## monoclinic ScSbSTe2 (Cm)
PET-MAD-S 1.6 (machine-learned potential) results
softest optical mode frequency at q = 0 (negative if unstable): -58.80 cm-1